Relaxed structures from a DFT study of an ordered monolayer of the carboxylic acid C13H26O2 (R-COOH → RCOO* + H*, R = dodecyl, H* on a surface anion) on bare AlN(10-10)

They can include metastable forms, forms that only their symmetry keeps from distorting, and reference structures, such as a clean host or a free molecule. Many lattices were held, and may come from another functional. Learned potentials proposed many of the starting structures, and made any amorphous part.

A slab (24 Al, 26 C, 52 H, 24 N and 4 O atoms), relaxed in rev-vdW-DF2 with the first 24 atoms held:
130
Lattice="8.2133 4.3864 0 -2.3426 4.3864 0 0 0 48" pbc="T T F"
N 0.482 2.393 1
N 3.22 3.856 1
N 5.958 5.318 1
Al 1.306 0.851 1.201
Al 4.044 2.313 1.201
Al 6.782 3.775 1.201
Al -1.162 2.178 1.763
Al 1.576 3.64 1.763
N -2.057 3.853 1.84
Al 4.313 5.102 1.763
N 0.681 5.315 1.84
N 3.419 6.777 1.84
N -0.898 1.683 3.64
N 1.839 3.146 3.64
N 4.577 4.608 3.64
Al -0.01 0.019 3.68
Al 2.728 1.481 3.68
Al 5.466 2.944 3.68
Al 0.197 2.927 4.512
Al 2.935 4.389 4.512
N -0.699 4.605 4.535
Al 5.672 5.851 4.512
N 2.039 6.067 4.535
N 4.776 7.529 4.535
Al 1.361 0.744 6.338
N 0.459 2.413 6.326
Al 6.833 3.665 6.348
N 3.218 3.884 6.328
N 5.944 5.346 6.346
Al 4.109 2.203 6.351
Al -1.173 2.202 7.24
Al 1.566 3.668 7.205
N 0.654 5.331 7.219
N -2.071 3.88 7.254
Al 4.295 5.129 7.261
N 3.413 6.814 7.251
Al 2.792 1.496 9.038
N 1.846 3.133 8.982
Al 8.196 4.406 9.035
N -0.889 1.693 9.086
Al 5.408 2.903 9.087
N 4.575 4.608 9.088
Al 0.245 2.951 9.885
Al 2.868 4.44 9.899
N -0.688 4.582 9.899
N 2.033 6.041 9.89
N 4.773 7.527 9.9
Al 5.655 5.863 9.952
H -0.855 4.841 10.882
H 4.64 7.828 10.881
O 0.857 2.59 11.596
O 2.797 3.764 11.65
O 5.91 5.363 11.661
C 1.97 2.943 12.155
O 6.319 7.366 12.629
C 6.267 6.129 12.686
H 1.904 5.941 13.164
C 2.261 2.349 13.504
H 1.751 1.371 13.561
H 7.364 4.563 13.56
H 4.226 3.222 13.732
C 3.741 2.241 13.869
C 6.638 5.322 13.907
H 1.739 2.999 14.238
H 5.746 4.739 14.202
H -0.364 2.528 14.714
H 3.493 5.184 15.121
C 7.205 6.101 15.091
C 1.56 6.146 15.312
H -1.78 4.661 15.386
H 1.005 5.195 15.447
H 3.579 6.882 15.605
H 6.397 6.596 15.656
C 3.007 5.946 15.762
C -0.207 0.783 15.998
H 3.413 2.487 15.992
H 7.345 4.358 16.365
H 1.12 2.27 16.85
H 5.035 4.559 17.112
C 0.469 1.442 17.197
C 3.101 5.525 17.23
H -0.281 4.378 17.323
H 2.526 4.588 17.376
H 5.105 6.257 17.601
C 4.528 5.321 17.737
H -0.29 1.905 17.853
H 2.597 6.287 17.859
C -1.042 4.823 17.992
H -1.696 3.983 18.301
H 2.655 1.842 18.932
H 6.531 3.946 19.072
C 4.592 4.895 19.205
C -0.352 5.393 19.229
H 1.226 3.917 19.314
H 4.016 3.957 19.337
H 6.589 5.631 19.609
C 6.018 4.687 19.717
H 4.081 5.654 19.831
H 1.234 1.446 19.905
C 0.46 4.345 19.989
H -0.205 3.501 20.266
H 1.793 5.735 20.971
H 5.657 7.614 21.012
C 6.084 4.221 21.172
C 1.135 4.886 21.247
H 5.498 3.288 21.282
H 2.736 3.436 21.328
H -0.11 0.521 21.554
C 5.168 8.364 21.667
H 5.588 4.969 21.822
H 0.368 5.308 21.922
C 1.956 3.841 21.999
H 1.305 2.983 22.261
H -1.053 2.477 22.937
H 3.254 5.246 23
C 5.243 7.89 23.119
H 4.634 6.974 23.232
H 4.21 2.936 23.325
C 2.612 4.384 23.268
H -0.927 4.144 23.544
C -1.54 3.228 23.583
H 7.117 4.26 23.775
H 1.834 4.784 23.946
C 3.453 3.35 24.014
H 2.808 2.499 24.304
H -1.512 2.85 24.617
H 4.81 4.758 24.977
C 4.143 3.922 25.25
H 4.754 3.163 25.764
H 3.407 4.309 25.974

A slab (24 Al, 26 C, 52 H, 24 N and 4 O atoms), relaxed in rev-vdW-DF2 with the first 24 atoms held:
130
Lattice="-7.8182 1.4622 0 -0.3952 -5.8486 0 0 0 48" pbc="T T F"
N -2.651 -4.917 1
N -7.731 -1.993 1
N -4.993 -0.531 1
Al -6.907 -3.536 1.201
Al -4.17 -2.074 1.201
Al -1.432 -0.612 1.201
Al -1.557 -3.671 1.763
N -5.19 -3.458 1.84
N -2.452 -1.996 1.84
Al -6.638 -0.746 1.763
Al -3.9 0.716 1.763
N -7.532 0.928 1.84
N -1.293 -4.165 3.64
N -6.374 -1.241 3.64
N -3.636 0.221 3.64
Al -0.405 -5.829 3.68
Al -5.485 -2.905 3.68
Al -2.747 -1.443 3.68
Al -2.936 -4.384 4.512
N -6.57 -4.168 4.535
Al -0.198 -2.921 4.512
N -3.832 -2.706 4.535
N -1.094 -1.244 4.535
Al -5.279 0.003 4.512
N -2.657 -4.889 6.325
Al -6.852 -3.644 6.344
N -7.748 -1.97 6.343
Al -1.373 -0.72 6.342
N -5.01 -0.508 6.33
Al -4.108 -2.183 6.35
Al -4.308 -5.099 7.214
Al -1.578 -3.646 7.246
N -5.218 -3.428 7.235
N -2.451 -1.965 7.237
Al -6.645 -0.731 7.246
N -7.546 0.949 7.253
Al -0.41 -5.83 9.038
N -3.62 0.225 8.993
N -1.306 -4.176 9.077
Al -5.43 -2.896 9.067
Al -2.782 -1.471 9.054
N -6.373 -1.239 9.079
Al -3.019 -4.301 9.899
N -6.553 -4.209 9.888
Al -0.208 -2.93 9.943
N -3.833 -2.686 9.899
N -1.083 -1.263 9.914
Al -5.222 -0.004 9.904
H -6.724 -3.879 10.851
H -1.221 -0.977 10.896
O -3.024 -5.045 11.62
O -7.758 -2.12 11.581
O -4.695 -0.132 11.667
C -3.55 0.122 12.195
C -7.371 -1.618 12.751
H -5.592 -2.7 12.988
O -7.623 -0.467 13.113
H -3.164 -1.564 13.332
H -7.026 -3.605 13.472
C -6.549 -2.61 13.547
C -3.279 -0.478 13.54
H -1.173 -0.019 13.65
H -4.206 -0.394 14.134
C -2.059 0.03 14.302
H -2.599 -4.759 14.584
H -4.284 -3.075 14.998
C -6.274 -2.236 14.998
H -5.96 -1.178 15.055
H -1.758 -1.887 15.232
H -5.536 -4.195 15.549
C -1.824 -0.827 15.547
C -5.205 -3.139 15.612
H -7.209 -2.304 15.583
H -7.506 0.881 15.654
H -2.702 -0.755 16.219
C -0.56 -0.478 16.327
H -0.99 -5.266 16.646
H -2.838 -3.564 16.995
C -4.862 -2.806 17.061
H -4.565 -1.741 17.136
H -0.376 -2.433 17.229
H -4.039 -4.75 17.529
C -3.744 -3.685 17.621
C -0.373 -1.372 17.552
H -5.767 -2.916 17.688
H -6.036 0.246 17.676
H -1.247 -1.258 18.224
C -6.914 0.367 18.342
H -7.302 -4.423 18.67
H -1.377 -4.159 19.01
C -3.398 -3.388 19.077
H -3.097 -2.325 19.176
H -6.777 -1.597 19.238
H -2.592 -5.343 19.517
C -2.289 -4.283 19.627
C -6.756 -0.538 19.562
H -4.306 -3.507 19.699
H -4.599 -0.411 19.697
H -7.632 -0.406 20.228
C -5.478 -0.279 20.358
H -5.46 0.78 20.684
H -7.764 -3.354 21.033
C -1.952 -4.01 21.091
H -1.635 -2.955 21.207
H -5.341 -2.241 21.261
H -0.791 -0.137 21.506
C -0.865 -4.933 21.639
C -5.337 -1.181 21.583
H -2.869 -4.122 21.702
H -3.183 -1.05 21.765
H -6.227 -1.056 22.229
C -4.078 -0.908 22.404
H -4.067 0.157 22.712
C -0.537 -4.694 23.111
H -6.355 -4.046 23.068
H -3.988 -2.853 23.341
H -8.018 -2.186 23.251
H -7.214 0.622 23.465
C -7.287 -4.184 23.649
C -3.96 -1.79 23.647
H -1.46 -4.799 23.714
H -1.79 -1.678 23.837
H -4.849 -1.633 24.285
C -2.691 -1.521 24.454
H -2.669 -0.48 24.818
C -7.002 -3.994 25.137
H -2.616 -2.185 25.33
H -6.676 -2.963 25.351
H -6.211 -4.675 25.49
H -7.905 -4.188 25.739

A slab (24 Al, 26 C, 52 H, 24 N and 4 O atoms), relaxed in rev-vdW-DF2 with the first 24 atoms held:
130
Lattice="8.2133 4.3864 0 -2.3426 4.3864 0 0 0 48" pbc="T T F"
N 0.482 2.393 1
N 3.22 3.856 1
N 5.958 5.318 1
Al 1.306 0.851 1.201
Al 4.044 2.313 1.201
Al 6.782 3.775 1.201
Al -1.162 2.178 1.763
Al 1.576 3.64 1.763
N -2.057 3.853 1.84
Al 4.313 5.102 1.763
N 0.681 5.315 1.84
N 3.419 6.777 1.84
N -0.898 1.683 3.64
N 1.839 3.146 3.64
N 4.577 4.608 3.64
Al -0.01 0.019 3.68
Al 2.728 1.481 3.68
Al 5.466 2.944 3.68
Al 0.197 2.927 4.512
Al 2.935 4.389 4.512
N -0.699 4.605 4.535
Al 5.672 5.851 4.512
N 2.039 6.067 4.535
N 4.776 7.529 4.535
Al 4.1 2.207 6.339
N 0.459 2.41 6.326
Al 6.845 3.671 6.348
N 3.216 3.886 6.327
N 5.944 5.345 6.346
Al 1.361 0.735 6.352
Al 1.555 3.663 7.204
Al 4.302 5.127 7.237
N 0.681 5.347 7.221
Al -1.172 2.208 7.263
N 3.404 6.804 7.254
N 6.129 8.264 7.253
Al 2.676 1.437 9.042
Al 5.47 2.952 9.034
N 1.842 3.133 8.98
Al 0.057 0.044 9.09
N -0.895 1.686 9.087
N 4.57 4.609 9.083
Al 0.195 3.006 9.912
Al 2.891 4.368 9.865
N -0.675 4.592 9.894
N 2.048 6.051 9.893
N 4.777 7.53 9.906
Al 5.676 5.87 9.953
H 1.915 6.328 10.878
H 4.598 7.804 10.888
O 2.838 3.727 11.581
O 0.782 2.761 11.69
O 6.023 5.472 11.678
C 1.868 3.154 12.219
C 5.383 5.932 12.744
O 4.222 6.362 12.711
H 2.252 5.212 13.599
C 2.068 3.055 13.698
H 7.236 5.64 13.792
H 3.109 2.744 13.876
H -1.671 3.683 14.006
C 6.202 5.935 14.025
H 1.382 2.313 14.133
C 1.854 4.462 14.304
H 0.771 4.647 14.417
H 5.778 5.166 14.699
C 6.15 7.307 14.709
H 5.092 7.571 14.888
H 2.738 6.782 15.385
H 3.653 4.434 15.479
C 2.579 4.651 15.632
H -0.215 2.76 15.84
H 1.265 0.756 15.983
C -1.282 2.991 16.022
C 2.43 6.069 16.175
H 2.22 3.918 16.38
H 1.364 6.277 16.387
C -1.4 4.359 16.697
H 6.567 6.592 16.714
H 8.09 4.569 16.909
H 5.71 4.083 17.224
H 4.328 6.139 17.204
C 3.259 6.32 17.431
H 0.479 4.308 17.775
H 1.884 2.271 17.89
C 5.437 3.34 17.999
C -0.589 4.503 17.986
H 4.369 3.522 18.229
H 2.987 5.579 18.208
C 1.606 1.495 18.63
H -0.899 3.723 18.71
H 0.54 1.677 18.865
H 5.001 7.801 19.018
H 6.368 5.736 19.105
C 6.275 3.579 19.253
H 1.171 5.902 19.654
H 2.545 3.844 19.774
C 2.446 1.687 19.892
C 6.096 4.969 19.857
H 3.672 7.203 20.013
H 5.025 5.136 20.082
C 2.284 3.07 20.523
H -0.166 5.298 20.636
H 1.218 3.239 20.767
H -0.222 0.633 20.901
H -1.183 2.953 21.025
C 6.92 5.181 21.125
H 4.199 3.106 21.528
H 3.229 5.434 21.657
C 3.134 3.275 21.776
C 6.737 6.56 21.755
H 6.65 4.403 21.866
H 5.662 6.73 21.958
C 2.974 4.658 22.406
H 2.874 2.502 22.526
H 1.911 4.825 22.662
H 0.393 2.186 22.838
C -0.679 2.36 23.046
H -0.568 4.537 22.973
H 4.895 4.694 23.395
H 3.931 7.038 23.549
C -0.864 3.739 23.674
C 3.834 4.862 23.654
H 7.237 5.966 23.771
H -1.918 3.913 23.944
C 3.671 6.248 24.274
H 3.579 4.089 24.402
H -0.26 3.855 24.588
H 2.629 6.423 24.587
H 4.315 6.38 25.158

A slab (24 Al, 26 C, 52 H, 24 N and 4 O atoms), relaxed in rev-vdW-DF2 with the first 24 atoms held:
130
Lattice="-7.8182 1.4622 0 -0.3952 -5.8486 0 0 0 48" pbc="T T F"
N -2.651 -4.917 1
N -7.731 -1.993 1
N -4.993 -0.531 1
Al -6.907 -3.536 1.201
Al -4.17 -2.074 1.201
Al -1.432 -0.612 1.201
Al -1.557 -3.671 1.763
N -5.19 -3.458 1.84
N -2.452 -1.996 1.84
Al -6.638 -0.746 1.763
Al -3.9 0.716 1.763
N -7.532 0.928 1.84
N -1.293 -4.165 3.64
N -6.374 -1.241 3.64
N -3.636 0.221 3.64
Al -0.405 -5.829 3.68
Al -5.485 -2.905 3.68
Al -2.747 -1.443 3.68
Al -2.936 -4.384 4.512
N -6.57 -4.168 4.535
Al -0.198 -2.921 4.512
N -3.832 -2.706 4.535
N -1.094 -1.244 4.535
Al -5.279 0.003 4.512
N -2.657 -4.883 6.344
Al -6.854 -3.643 6.335
N -7.753 -1.973 6.325
Al -1.378 -0.715 6.343
N -5.006 -0.512 6.335
Al -4.104 -2.189 6.353
Al -4.304 -5.11 7.237
N -5.216 -3.444 7.22
N -2.451 -1.96 7.249
Al -6.664 -0.733 7.226
N -7.549 0.956 7.238
Al -1.56 -3.636 7.263
Al -0.41 -5.824 9.019
Al -5.449 -2.892 9.026
N -6.424 -1.255 9.02
N -1.274 -4.159 9.1
Al -2.777 -1.482 9.076
N -3.621 0.217 9.059
Al -2.996 -4.285 9.902
N -6.548 -4.217 9.856
N -3.864 -2.694 9.883
N -1.062 -1.243 9.921
Al -5.283 -0.04 9.851
Al -0.212 -2.927 10.074
H -6.665 -3.93 10.837
H -1.316 -0.914 10.865
O -6.911 -2.004 11.602
O -5.267 -0.462 11.648
O -2.717 -4.887 11.659
O -1.45 -3.053 11.879
C -5.849 -1.515 12.101
C -2.042 -4.045 12.378
H -4.17 -2.106 13.216
H -5.195 -4.292 13.285
C -5.265 -2.122 13.347
H -6.825 -3.627 13.43
C -5.784 -3.497 13.777
C -1.997 -4.257 13.872
H -1.112 -0.522 13.908
H -2.839 -0.175 13.969
H -5.483 -1.378 14.138
H -1.019 -3.884 14.225
H -2.749 -3.573 14.312
C -1.86 0.165 14.35
C -5.741 -3.649 15.302
H -6.646 0.465 15.367
H -4.914 0.092 15.455
H -4.737 -3.369 15.678
H -6.44 -2.916 15.751
C -5.686 0.8 15.811
C -1.822 0.08 15.875
H -1.316 -2.02 16.043
H -3.053 -1.69 16.029
H -1.233 -5.412 16.242
H -2.965 -5.068 16.297
C -2.086 -1.32 16.424
C -5.771 0.719 17.336
H -7.005 -1.059 17.44
H -5.266 -1.38 17.494
H -6.952 -4.438 17.698
H -5.216 -4.761 17.772
C -6.049 -0.69 17.863
C -2.114 -1.372 17.951
H -1.63 -3.475 18.138
H -3.364 -3.131 18.103
H -1.147 -1.006 18.35
H -2.881 -0.666 18.325
C -2.398 -2.767 18.508
C -6.108 -0.764 19.389
H -7.332 -2.546 19.517
H -5.592 -2.86 19.552
H -5.152 -0.389 19.807
H -6.89 -0.073 19.762
C -6.373 -2.17 19.927
C -2.441 -2.812 20.034
H -1.95 -4.914 20.223
H -3.685 -4.576 20.195
H -1.478 -2.441 20.438
H -3.214 -2.108 20.401
C -2.719 -4.207 20.594
C -6.414 -2.232 21.454
H -5.915 -4.331 21.634
H -7.652 -4.003 21.607
H -7.187 -1.532 21.828
H -5.451 -1.862 21.859
C -6.688 -3.63 22.007
C -2.754 -4.249 22.121
H -1.858 -0.498 22.315
H -3.594 -0.169 22.295
H -1.79 -3.872 22.518
H -3.527 -3.547 22.489
C -2.628 0.206 22.688
C -6.721 -3.683 23.535
H -7.572 0.383 23.715
H -5.826 0.052 23.751
H -5.755 -3.316 23.931
H -7.488 -2.978 23.907
C -6.602 0.764 24.078
C -2.655 0.164 24.217
H -2.143 -1.946 24.442
H -3.891 -1.624 24.411
H -2.087 -5.307 24.607
H -3.823 -4.984 24.585
C -2.921 -1.236 24.768
H -6.628 0.749 25.179
H -2.943 -1.244 25.869

A slab (24 Al, 26 C, 52 H, 24 N and 4 O atoms), relaxed in rev-vdW-DF2 with the first 24 atoms held:
130
Lattice="-7.8182 1.4622 0 -0.3952 -5.8486 0 0 0 48" pbc="T T F"
N -2.651 -4.917 1
N -7.731 -1.993 1
N -4.993 -0.531 1
Al -6.907 -3.536 1.201
Al -4.17 -2.074 1.201
Al -1.432 -0.612 1.201
Al -1.557 -3.671 1.763
N -5.19 -3.458 1.84
N -2.452 -1.996 1.84
Al -6.638 -0.746 1.763
Al -3.9 0.716 1.763
N -7.532 0.928 1.84
N -1.293 -4.165 3.64
N -6.374 -1.241 3.64
N -3.636 0.221 3.64
Al -0.405 -5.829 3.68
Al -5.485 -2.905 3.68
Al -2.747 -1.443 3.68
Al -2.936 -4.384 4.512
N -6.57 -4.168 4.535
Al -0.198 -2.921 4.512
N -3.832 -2.706 4.535
N -1.094 -1.244 4.535
Al -5.279 0.003 4.512
N -2.67 -4.895 6.343
Al -4.112 -2.182 6.342
N -7.747 -1.97 6.328
Al -1.377 -0.719 6.344
N -5.002 -0.503 6.326
Al -6.846 -3.646 6.35
Al -4.32 -5.107 7.248
Al -1.565 -3.654 7.238
N -5.191 -3.426 7.239
Al -6.651 -0.714 7.216
N -7.561 0.957 7.236
N -2.466 -1.974 7.251
Al -2.759 -1.441 9.036
N -6.363 -1.239 8.998
Al -8.165 -4.357 9.067
N -1.288 -4.161 9.067
Al -5.523 -2.937 9.06
N -3.654 0.21 9.08
Al -2.938 -4.384 9.919
N -6.569 -4.156 9.905
N -3.824 -2.725 9.903
Al -7.972 -1.458 9.897
N -1.087 -1.273 9.887
Al -5.365 0.075 9.914
H -3.926 -2.47 10.901
H -1.244 -0.955 10.858
O -2.665 -4.99 11.588
O -7.48 -1.567 11.666
O -5.397 -0.67 11.654
C -6.346 -1.325 12.218
C -2.86 -4.406 12.761
O -3.095 -3.196 12.886
H -5.99 -2.994 13.384
H -2.413 -0.549 13.535
C -6.128 -1.912 13.584
C -2.78 -5.369 13.93
H -0.437 -3.251 14.004
H -5.176 -1.545 13.993
H -1.793 -5.23 14.411
H -4.466 0.783 14.425
C -7.304 -1.71 14.557
H -7.26 0.466 14.611
C -3.896 -5.15 14.959
H -3.61 -3.03 15.241
H -7.294 -2.534 15.292
C -7.248 -0.385 15.323
H -3.576 -0.211 15.585
H -1.539 -1.646 15.784
C -3.707 -3.935 15.865
H -6.284 -0.321 15.862
H -5.81 -3.707 16.302
C -0.577 -1.7 16.327
H -2.751 -4.035 16.416
H -0.75 -5.416 16.655
C -4.854 -3.767 16.856
H -0.631 -2.62 16.944
H -4.62 -1.634 17.113
C -0.429 -0.494 17.258
H -4.934 -4.674 17.49
C -4.709 -2.538 17.749
H -2.533 -0.248 17.72
H -7.289 0.888 17.806
H -6.816 -2.253 18.155
H -3.76 -2.602 18.314
C -1.574 -0.347 18.263
H -1.677 -4.08 18.618
C -5.871 -2.353 18.723
H -1.66 -1.279 18.856
H -5.585 -0.233 19.036
C -1.795 -5.009 19.212
H -5.984 -3.271 19.334
H -3.899 -4.699 19.634
C -5.699 -1.15 19.647
H -0.85 -5.126 19.777
H -7.8 -0.838 20.061
C -2.953 -4.828 20.195
H -4.752 -1.255 20.211
H -2.627 -2.719 20.551
C -6.856 -0.965 20.626
H -2.685 0.092 20.787
H -6.531 1.143 20.977
C -2.758 -3.646 21.145
H -6.983 -1.893 21.219
H -4.852 -3.296 21.583
C -6.664 0.218 21.573
H -1.811 -3.779 21.703
H -0.943 -0.908 21.981
C -3.905 -3.446 22.136
H -5.721 0.087 22.138
H -3.548 -1.346 22.49
C -7.822 0.411 22.55
H -4.048 -4.373 22.727
H -7.849 -3.341 22.908
C -3.676 -2.27 23.086
H -0.147 -1.979 23.14
C -8.016 -4.26 23.503
H -2.72 -2.418 23.621
H -5.771 -1.916 23.59
H -2.309 -5.332 23.895
H -7.088 -4.417 24.083
C -4.805 -2.076 24.097
C -1.375 -5.508 24.454
H -4.914 -2.964 24.742
H -4.62 -1.208 24.75
H -1.211 -4.643 25.116
H -1.14 -0.545 25.092

A slab (16 Al, 13 C, 26 H, 16 N and 2 O atoms), relaxed in rev-vdW-DF2 with the first 16 atoms held:
73
Lattice="-5.0804 2.9243 0 -0.3952 -5.8486 0 0 0 48" pbc="T T F"
N -4.994 -0.531 1
N -2.256 0.931 1
Al -4.17 -2.074 1.201
Al -1.432 -0.612 1.201
Al -1.557 -3.671 1.763
N -2.452 -1.996 1.84
Al -3.9 0.716 1.763
N -4.794 2.39 1.84
N -1.293 -4.165 3.64
N -3.636 0.221 3.64
Al -0.405 -5.829 3.68
Al -2.747 -1.443 3.68
Al -2.936 -4.384 4.512
Al -0.198 -2.921 4.512
N -3.832 -2.706 4.535
N -1.094 -1.244 4.535
Al -4.114 -2.181 6.344
Al -1.37 -0.724 6.349
N -5.006 -0.503 6.331
N -2.272 0.95 6.336
Al -1.574 -3.636 7.214
N -2.479 -1.962 7.243
N -4.794 2.411 7.235
Al -3.915 0.732 7.251
N -1.284 -4.171 8.998
Al -0.044 -0.022 9.044
Al -2.694 -1.428 9.073
N -3.647 0.215 9.112
Al -2.903 -4.374 9.878
Al -0.282 -2.853 9.902
N -3.82 -2.732 9.88
N -1.091 -1.235 9.919
H -3.952 -2.427 10.854
O -2.38 -4.506 11.65
O -0.265 -3.701 11.621
C -1.182 -4.457 12.105
H -1.692 -1.141 12.652
H -4.957 -2.921 13.015
C -0.839 -5.357 13.263
C -1.525 -0.544 13.567
H -2.479 -0.025 13.774
H -0.621 -4.717 14.14
H -2.532 -3.058 14.242
H -0.251 -2.026 14.504
C -1.166 -1.449 14.743
C -2.3 -2.408 15.109
H -3.222 -1.821 15.294
H -0.915 -0.832 15.629
H -2.947 0.955 15.826
H -1.068 -3.844 16.171
C -2.002 -3.27 16.336
C -3.133 -4.235 16.692
H -4.065 -3.659 16.863
H -1.795 -2.611 17.201
H -3.764 -0.881 17.408
H -1.505 0.186 17.753
C -2.442 0.755 17.921
C -3.567 -0.218 18.274
H -4.505 0.349 18.435
H -2.636 -4.435 18.788
H -4.594 -2.707 18.995
H -2.331 -1.637 19.343
C -3.27 -1.072 19.507
C -4.392 -2.047 19.862
H -5.329 -1.483 20.036
H -3.074 -0.409 20.372
H -5.031 1.288 20.594
H -3.152 -3.473 20.915
C -4.088 -2.908 21.09
C -4.824 1.972 21.434
H -0.677 -0.408 21.652
H -3.886 -2.248 21.953
H -4.581 1.358 22.315

A slab (16 Al, 13 C, 26 H, 16 N and 2 O atoms), relaxed in rev-vdW-DF2 with the first 16 atoms held:
73
Lattice="5.4756 2.9243 0 -2.3426 4.3864 0 0 0 48" pbc="T T F"
N 0.482 2.393 1
N 3.22 3.856 1
Al 1.306 0.851 1.201
Al 4.044 2.313 1.201
Al -1.162 2.178 1.763
Al 1.576 3.64 1.763
N -2.057 3.853 1.84
N 0.681 5.315 1.84
N -0.898 1.683 3.64
N 1.839 3.146 3.64
Al -0.01 0.019 3.68
Al 2.728 1.481 3.68
Al 0.197 2.927 4.512
Al 2.935 4.389 4.512
N -0.699 4.605 4.535
N 2.039 6.067 4.535
Al 1.358 0.742 6.343
N 0.459 2.414 6.331
N 3.218 3.884 6.336
Al 4.109 2.201 6.351
Al 1.562 3.665 7.206
N 0.658 5.333 7.223
Al -1.174 2.205 7.259
N -2.062 3.888 7.257
Al 2.787 1.494 9.035
N 1.844 3.135 8.992
N -0.89 1.684 9.118
Al 5.418 2.899 9.084
Al 0.236 2.95 9.886
Al 2.86 4.45 9.888
N -0.685 4.585 9.907
N 2.03 6.052 9.898
H -0.848 4.88 10.879
O 0.84 2.613 11.634
O 2.786 3.777 11.638
C 2.005 2.901 12.121
H 2.168 6.352 12.702
H -0.169 5.462 13.178
C 2.463 2.133 13.333
C 3.959 2.27 13.611
H 4.203 3.334 13.78
H 1.857 2.474 14.195
H -1.336 2.734 14.253
H 1.819 4.757 14.637
C 2.055 5.825 14.814
C 3.542 5.965 15.135
H -1.696 4.109 15.31
H 1.465 6.12 15.705
H 0.581 2.065 15.854
H 3.732 4.08 16.187
C 3.962 5.15 16.358
C -0.037 2.374 16.72
H 0.196 3.443 16.893
H 3.344 5.455 17.226
H 2.475 1.436 17.443
H 0.153 0.489 17.768
C 0.376 1.559 17.945
C 1.85 1.723 18.311
H 2.065 2.794 18.495
H -0.25 1.858 18.809
H 2.038 5.212 19.045
H -0.257 4.217 19.336
C -0.068 5.291 19.53
C 1.399 5.491 19.906
H 3.931 2.181 20.085
H 1.634 1.173 20.394
H 3.97 4.656 20.684
H 1.669 3.615 20.948
C 1.835 4.692 21.135
C 3.296 4.934 21.512
H 3.475 5.999 21.738
H 1.182 4.957 21.988
H 3.594 4.346 22.395

A slab (16 Al, 13 C, 26 H, 16 N and 2 O atoms), relaxed in rev-vdW-DF2 with the first 16 atoms held:
73
Lattice="-5.0804 2.9243 0 -0.3952 -5.8486 0 0 0 48" pbc="T T F"
N -4.994 -0.531 1
N -2.256 0.931 1
Al -4.17 -2.074 1.201
Al -1.432 -0.612 1.201
Al -1.557 -3.671 1.763
N -2.452 -1.996 1.84
Al -3.9 0.716 1.763
N -4.794 2.39 1.84
N -1.293 -4.165 3.64
N -3.636 0.221 3.64
Al -0.405 -5.829 3.68
Al -2.747 -1.443 3.68
Al -2.936 -4.384 4.512
Al -0.198 -2.921 4.512
N -3.832 -2.706 4.535
N -1.094 -1.244 4.535
Al -1.375 -0.717 6.342
N -5 -0.509 6.335
N -2.274 0.958 6.332
Al -4.111 -2.189 6.35
Al -1.574 -3.637 7.215
N -2.463 -1.953 7.243
N -4.814 2.4 7.234
Al -3.908 0.735 7.251
N -1.296 -4.177 8.999
Al -5.44 -2.904 9.042
Al -2.783 -1.475 9.072
N -3.623 0.227 9.113
Al -2.957 -4.259 9.881
Al -0.212 -2.97 9.906
N -3.851 -2.69 9.908
N -1.071 -1.287 9.892
H -1.257 -0.992 10.86
O -2.295 -4.701 11.595
O -0.365 -3.516 11.691
C -1.162 -4.425 12.123
H -4.88 -2.856 12.928
H -1.675 -1.063 12.92
C -0.715 -5.267 13.29
C -1.374 -0.416 13.764
H -0.375 -4.596 14.1
H -2.292 0.13 14.051
H -2.292 -2.918 14.479
H -5.095 1.056 14.624
C -0.921 -1.303 14.921
C -2.023 -2.277 15.342
H -2.94 -1.7 15.577
H -0.626 -0.679 15.788
H -2.651 1.09 16.081
H -0.751 -3.738 16.32
C -1.667 -3.154 16.541
C -2.795 -4.107 16.94
H -3.712 -3.517 17.146
H -1.408 -2.508 17.403
H -3.431 -0.74 17.671
H -1.151 0.295 17.959
C -2.075 0.875 18.156
C -3.203 -0.084 18.535
H -4.129 0.495 18.722
H -2.236 -4.321 19.02
H -4.244 -2.562 19.264
H -1.961 -1.524 19.567
C -2.888 -0.947 19.756
C -4.015 -1.91 20.13
H -4.941 -1.333 20.327
H -2.664 -0.292 20.621
H -4.66 1.428 20.861
H -2.769 -3.351 21.152
C -3.697 -2.781 21.347
C -4.435 2.105 21.703
H -0.281 -0.27 21.939
H -3.476 -2.129 22.212
H -4.183 1.482 22.576
